With TASK, we obtain for In_Si near the a-SiO2/a-InGaZnO4 interface (5.8 Å into the amorphous SiO2 from interface 2, at a site bonded to 4 O) (remark: one site in one model; one charge is only metastable; the same calculation in HSE06 missed its lab check) a thermodynamic transition level ε(0/-1) relative to the valence band maximum of amorphous InGaZnO4 of -0.08 eV.